Computed values

With r2SCAN+rVV10, we obtain for the Cu monomer on Al(111) with a quarter of the first-layer atoms replaced by Ti (remark: this method missed its lab check on metal adatoms; the added element's arrangement is assumed; one such structure, met by chance) an adsorption energy from the free atom, once it has entered or rearranged the surface of -3.205 eV. With r2SCAN+rVV10, we obtain for the W monomer on Cu(100) with a quarter of the first-layer atoms replaced by Zn (remark: this method missed its lab check on metal adatoms; functionals disagree on its spin; the added element's arrangement is assumed; one such structure, met by chance) an adsorption energy from the free atom, once it has entered or rearranged the surface of -4.927 eV.